1T-VCl2
functional: HSE06
calculated smallest valence-to-conduction band separation at the same k-point: 4.33 eV